Computed values

According to ωB97M-V//PBE0-D3(BJ), the gas-phase reaction Ti(C5Me5)(OiPr)3 → Ti(C5Me5)H(OiPr)2 + Me2CO (remark: not checked against measurements) has a reaction enthalpy at 298 K of 180.5 kJ/mol, a Gibbs energy of reaction at 298 K and 1 bar of 123 kJ/mol, a Gibbs energy of reaction at 500 K and 1 bar of 82 kJ/mol and a Gibbs energy of reaction at 700 K and 1 bar of 41 kJ/mol.
At the ωB97M-V//PBE0-D3(BJ) level, the gas-phase reaction SiCl3OH → SiCl3O + H (remark: not checked against measurements) shows a reaction enthalpy at 298 K of 511.4 kJ/mol.
At the r²SCAN-D4//ωB97X-D3(BJ) level, the gas-phase ligand exchange Al(CH3CH(CH3)O)(CH3)2 + SiH3N(CH3)2 → Al(N(CH3)2)(CH3)2 + SiH3OCH(CH3)2 (remark: not checked against measurements) shows a reaction enthalpy at 298 K of 4.9 kJ/mol.
According to ωB97M-V//PBE0-D3(BJ), the gas-phase reaction WF4 → WF3 + F has a reaction enthalpy at 298 K of 519.1 kJ/mol.
At the PBE0-D3(BJ) level, the gas-phase reaction AlF2I → AlFI + F (remark: not checked against measurements) shows a reaction enthalpy at 298 K of 607.7 kJ/mol and a reaction entropy at 298 K and 1 bar of 143 J/(mol K).
According to CCSD(T)//ωB97X-D3(BJ), the vapor-phase conversion of GeH4 and SiH2Cl2 into GeH3Cl and SiH3Cl by exchange of ligands (remark: not checked against measurements) has a reaction enthalpy at 298 K of 29.3 kJ/mol.
At the PW6B95-D3(BJ)//ωB97X-D3(BJ) level, the gas-phase ligand exchange IrF6 + Al(C2H5)3 → Ir(C2H5)F5 + Al(C2H5)2F (remark: not checked against measurements; strong spin-orbit coupling is left out) shows a reaction enthalpy at 298 K of -232.4 kJ/mol.
At the RPBE//PBE0-D3(BJ) level, the gas-phase reaction CH3NHCHCH2 → CH3NCHCH2 + H (remark: not checked against measurements) shows a reaction enthalpy at 298 K of 324.7 kJ/mol.